At the PET-OMat-S (machine-learned potential) level, AuNi3Sb8 in R-3 shows a formation energy of -0.15 eV/atom.

At the DFT (PBEsol) level, the (001) AgCuF3 surface in Pnma (film thickness 5.5 Å) (remark: doubtful) shows a largest spin moment on one atom of 0.000 μB.

According to hybrid DFT (HSE06), Pt4Ni3Pd3Cu2 in I4/mmm (remark: doubtful) has a formation energy of -0.16 eV/atom.

According to PBEsol+U, the (110) CrF8Sc2 surface in C2/m (film thickness 5.1 Å) has an ionization energy of 6.87 eV.

At the DFT-LDA level, the (001) P2Pt5 surface in C2/c (film thickness 11.0 Å) shows a work function of 5.17 eV.

According to HSEsol, Ti3TaC3 in Cmcm has a density of states within about 0.4 eV of the Fermi level of 0.273 states/eV per atom.

According to PET-OMAD-S (machine-learned potential), a neutral S-on-Sn antisite in PbSnSTe in P-1 (32-atom cell, from the pure elements) has a formation energy of 1.73 eV.

According to HISS, the (100) Ge2TaZr2 surface in P4/mbm (film thickness 10.4 Å) has a density of states within about 0.2 eV of the Fermi level of 0.527 states/eV per atom.

At the DFT-LDA level, a neutral vacant molybdenum site (15-fold site) in Cr3Mo4 in P6/mmm (28 atoms per supercell) shows a density of states within about 0.4 eV of the Fermi level of 0.986 states/eV per atom.

According to MACE-MPA-0 (machine-learned potential), SSc6Sn2 in P-3m1 has a volume of 22.2 Å³/atom.

At the MACE-MPA-0 (machine-learned potential) level, a cobalt dopant on a platinum site in Pt3Yb in Pm-3m (site fraction 1/24) shows a substitution energy of 0.94 eV.

At the r2SCAN+rVV10 level, the (001) Co5Mn6Ni surface in Immm (film thickness 6.0 Å) shows a net magnetic moment of 2.69 μB/atom.